Task: estimate the PBEsol on r²SCAN geometries result for an Co atom inserted into amorphous Nb₂O₅ (q = +2, mean over supercells) (remark: not checked against measurements; a learned potential made the glass).
Answer: ΔE‡ for 10 Å migration from the lowest-energy site 1.41 eV

Task: estimate the r²SCAN+rVV10 result for the band of the bend of OH bonded to Si (3 modes per cell) at the reacting site before the step O-H* + HfCl4 → O-HfCl3* + HCl on β-Si₃N₄(0001) with surface densities of 6.0 nm⁻² for OH and 6.0 nm⁻² for NH (lateral cell size 1.5 nm²) (remark: such values missed their lab check in r2SCAN+rVV10).
Answer: ω_harm (lowest mode of the band) 982 1/cm, harmonic wave number of the uppermost mode in the band 1002 1/cm, harmonic wavenumber ν̃ probed by a surface-normal electric field 998 1/cm and harmonic frequency for in-plane polarization 986 1/cm

Task: estimate the rev-vdW-DF2 result for SiH₂I₂ on the PF₃-modified NiSi₂(111) slab (silicon termination, initial PF₃ surface density 1.7 per nm²) (simulation cell of 1.15 nm² in the surface plane) (remark: an adsorbed state may be short-lived).
Answer: adsorbate I–Si bond length 2.46 Å and adsorbate Si–H bond length 1.49 Å

Q: What does ωB97M-V/SMD//B3LYP-D4 with no outer waters give for aqueous [Cr(C2H3N3)2(H2O)4]³⁺ (octahedral, quartet, ligand bound by 2 ring N, protonated at ring N ×2; ligand, in any protonation state: 1,2,4-triazole)?
A: The Wiberg bond index (WBI) for Cr–N(ligand ring) is 0.43, the smallest WBI between Cr and a coordinated water molecule is 0.32 and the max. WBI(Cr–OH2) is 0.36.

Task: estimate the HSE06 ΔSCF on r²SCAN+rVV10 geometries result for a C atom (in C6H18AlN3; bonded to 3 H and N; C-N 1.46 Å; one of 4 alike) of reacted Al(NMe2)3 (inserted into a surface Ge-Si bond) on hydrogen-passivated Si₀.₅Ge₀.₅(100)-2×1 surface (one H on each dimer atom) (surface coverage 0.82 nm⁻²) (remark: not checked against measurements; one random arrangement of the alloy; other products may be lower).
Answer: C 1s binding energy shift relative to C bonded to 3 H and N in gas-phase Al(NMe2)3 -1.34 eV

Q: What does LAK on r²SCAN geometries give for a Zn atom (bonded to 3 O; 3.80 Å from the defect) at an O vacancy holding one H (charge +1; as H on metal; the missing O was bonded to 3 In and 1 Zn; nearest metals In at 2.0 Å, In at 2.1 Å, Zn at 2.5 Å, In at 2.6 Å and Zn at 3.2 Å) in amorphous phase of In-Ga-Zn-O with 2:1:3 cation stoichiometry (remark: such values missed their lab check; a learned potential made the glass)?
A: The ⁶⁷Zn quadrupole coupling constant (C_Q) is 51.3 MHz.

Q: What does r²SCAN on PBEsol geometries give for randomly placed Ta atoms on Mo sites in Mo (space group Im-3m) (6.0 per 100 lattice sites)?
A: The electronic density of states at the Fermi energy, N(EF) is 0.48 states/(eV atom).

Task: estimate the DFT-r2SCAN result for Cu on In's site near the interface of amorphous HfO2 on amorphous In2O3 (3.2 Å into the amorphous In2O3 from interface 1) (remark: one site in one model; shallow levels aren't counted; includes a wider rearrangement of the stack).
Answer: stable charge state q at EF = EV (amorphous In₂O₃) 2 e and thermodynamically stable charge state for EF at the a-In₂O₃ CBM 0.00 e

Task: estimate the RPBE//rev-vdW-DF2 result for Si₃H₈* dissociating to SiH₃SiH₂SiH₂* + H* on Co/Si-terminated CoSi(100) at 0.6 iPr-dad/nm² (1.56 nm² cell, iPr-dad: 1,4-diisopropyl-1,4-diazabutadiene) (remark: an adsorbate has partly split; an adsorbed state may be short-lived; it may split as it lands).
Answer: Ea from the adsorbed reactant 0.06 eV

Task: estimate the DFT-HSE06 result for the point defect Pt_Ti in rutile TiO₂ (space group P4₂/mnm) (charge -1, spin 1/2, about D2h symmetry, nucleus: O with 2 Ti at 1.91 to 1.95 Å and 1 Pt at 2.02 Å, 2.02 Å from the atom with the most spin, mean of 4 alike).
Answer: p-projected spin magnetization within the atom's PAW sphere 0.001 electrons

Task: estimate the r²SCAN+rVV10 result for a C atom (in a molecule with no bond to the surface; bonded to O and Ru; one of 3 alike) of intact adsorbed tricarbonyl(2,3-dimethylbutadiene)ruthenium on am-Al₂O₃ with a surface OH concentration of 7.2 per nm² (surface coverage 0.90 nm⁻²) (remark: one small patch, and a learned potential made the glass; the surface is metastable, as it has a lower form).
Answer: d(C–O) 1.14 Å, d(C–Ru) 1.91 Å and z coordinate relative to the highest non-hydrogen atom of the slab without adsorbate 3.3 Å

Q: What does PW6B95-D3(BJ)//ωB97X-D3(BJ) give for the gas-phase oxidative addition Rh(C2H4)Cp + H2S → RhH(C2H4)Cp(SH) (remark: the same calculation in ωB97M-V missed its lab check on transition metals' reaction enthalpies)?
A: The enthalpy change of the reaction at 298 K is -110.8 kJ mol⁻¹.

Task: estimate the HSE06-D3(BJ) on r²SCAN+rVV10 geometries result for the AbBcBbA BcCaCcB to AbBcBbA CaAbAaC sliding transition of a parallel WSi₂N₄ bilayer (biaxial strain ε = +2%, site order: bottom to top, uppercase = anion) (remark: not checked against measurements).
Answer: change in the electrostatic potential step (top vacuum minus bottom vacuum) -320.0 mV and half the magnitude of the change in 2D out-of-plane polarization on switching 1.417 pC/m

Task: estimate the r²SCAN ΔSCF on r²SCAN+rVV10 geometries result for a Cl atom (in Cl4Ta; bonded to Ta) of reacted TaCl5 (split into Cl4Ta (on W) and Cl (on W)) on bare W(110) (coverage 0.88 per nm²) (remark: not checked against measurements; other products may be lower).
Answer: ΔEB(Cl 2p3/2) + Φ(adsorbate-free surface), relative to the average over 5 Cl bonded to Ta in gaseous TaCl₅ -2.61 eV, initial-state part of the Cl 2p3/2 shift (relative to Cl bonded to Ta in gaseous TaCl5, a mean over 5 such atoms, after adding the adsorbate-free surface's work function) -0.59 eV and final-state (screening) part of the Cl 2p3/2 shift (relative to Cl bonded to Ta in gaseous TaCl5, a mean over 5 such atoms, after adding the adsorbate-free surface's work function) -2.02 eV

Q: What does r²SCAN molecular dynamics give for the recoil ejection of Cl from the surface of initially bare monoclinic ZrO2(-111), then modified (O replaced by 2 Cl: 0.8 per nm²) (kick along the outward normal to the Cl atom, which has 2 Cl-Zr bonds to the surface and lies 0.16 Å below the highest atom, 1.33 nm² cell at 0 K) (remark: not checked against measurements; it probably comes clear as an ion, and the cost of making it neutral is counted; from the kinematics of one elastic head-on hit from behind, so not a sputtering threshold)?
A: The minimum He ion energy needed to transfer the threshold recoil energy is 17.0 eV, the minimum Ne ion energy needed to transfer the threshold recoil energy is 6.69 eV, the minimum Ar ion energy needed to transfer the threshold recoil energy is 6.21 eV, the minimum Kr ion energy needed to transfer the threshold recoil energy is 7.41 eV, the minimum Xe ion energy needed to transfer the threshold recoil energy is 9.24 eV and the min. e-beam energy for threshold recoil is 91.8 keV.

Q: What does DFT-HSE06 give for the Li_Al-Mg_Al complex in wurtzite AlN (space group P6₃mc) (charge -1, spin 1, about Cs symmetry, nucleus: N with 3 Al at 1.82 to 1.85 Å and 1 Li at 1.92 Å, 3.23 Å from the atom with the most spin, mean of 2 alike)?
A: The p-projected spin magnetization within the atom's PAW sphere is 0.046 electrons.

Task: estimate the DFT-r2SCAN result for a Ga atom (bonded to 5 O; 3.89 Å from the defect) at interstitial H (charge -1; as H on metal; nearest metals Ga at 1.6 Å, Ga at 2.0 Å, Ga at 3.1 Å, Ga at 3.6 Å and Ga at 3.6 Å) in amorphous Ga₂O₃ (remark: not checked against measurements; a learned potential made the glass; usually not the lowest form at this charge; without the cell's charged background, about 0.2 eV higher per unit of positive charge; with the core hole its sign may differ).
Answer: initial-state Ga 1s core-level binding energy shift relative to the Ga average in the defect-free film 0.15 eV and initial-state Ga 1s core-level shift (CLS) from the same atom's binding energy in the pristine structure 0.04 eV

Task: estimate the transition-state theory on rev-vdW-DF2//r²SCAN+rVV10 result for the reaction AlMe3 → AlMe2* + Me* (dissociative adsorption) on Ag(111) clean surface (1.15 nm² slab cell) (remark: r2SCAN+rVV10 missed its lab check on barriers).
Answer: base-10 logarithm of the rate constant (s⁻¹) at 300 °C, with the adsorbed state as the initial state 7.2 and base-10 logarithm of the rate constant (s⁻¹) at 400 °C, with the adsorbed state as the initial state 8.1

Q: What does r²SCAN ΔSCF on HSE06 geometries give for an O atom (bonded to 1 S at 1.67 Å, 1 Al at 2.01 Å and 1 In at 2.06 Å; bonded to the added S; 1.7 Å into the amorphous InGaZnO4 from the interface) at an O vacancy with added S (charge +2; 1.6 Å into the amorphous InGaZnO4 from the interface) in a stack of amorphous Al2O3 on amorphous InGaZnO4 (remark: atoms' shifts narrowly missed their lab check; one small model of the interface)?
A: The O 1s chemical shift relative to the same atom in the absence of the defect is 3.25 eV.

Task: estimate the DFT-PBEsol result for randomly placed Pt atoms on Ru sites in RuAl (space group Pm-3m) (2.8 per 100 lattice sites, or 6% of the Ru sites).
Answer: calculated density 8.37 g/cm³ and ΔV/V0 vs. the defect-free crystal with equal site count (uncertainty ≥ 0.5 percentage points) 0.3 %

Task: estimate the optB88-vdW//rev-vdW-DF2 result for Al(CH₃)₂Cl(ads) on (Al,Co)-terminated CoAl(110) with CO(ads) already present at 6.6 nm⁻² (simulation cell of 0.91 nm² in the surface plane) (remark: the same calculation in rev-vdW-DF2 missed its lab check on clean surfaces).
Answer: adsorbate binding energy (negative = attractive) -1.16 eV

Task: estimate the HISS result for Si₃N₄/Si(111) interface with a nearby nitrogen vacancy (0.8 Å into the amorphous Si₃N₄ from interface 1, site bonded to 3 Si, EF at the VBM of Si, vs. N₂ molecules) (remark: one site in one model; not checked against measurements).
Answer: formation energy (q = +1) 2.51 eV, formation energy (q = 0) 4.19 eV and formation energy (q = -1) 5.39 eV

Q: What does DFT-HSE06 give for a C atom (bonded to 1 H at 1.07 Å and 3 Si at 1.82 to 1.85 Å; bonded to the added H; 1.5 Å into the 4H-SiC from the interface at the Si face (0001) of 4H-SiC) at a regular C-C bond with added 2 H (charge 0; 0.6 Å into the 4H-SiC from the interface at the Si face (0001) of 4H-SiC) in a stack of 4H-SiC with SiO₂ films on its polar faces (model 4) (remark: one small model of the interface; the named bond stays whole, and another breaks)?
A: The q_C (IAO, ground state) is -1.06 e.

Q: What does DFT-r2SCAN give for (0001) cleavage through a layer of substitutional Zr on Ru sites in Ru (space group P6₃/mmc) (3.95 Zr atoms/nm² (1 per 4 primitive surface cells), charge-neutral supercell, cleaved between atomic layers 2.13 Å apart, Zr on the relaxed cleavage surface)?
A: The work function φ (of the face with Zr) is 4.38 eV.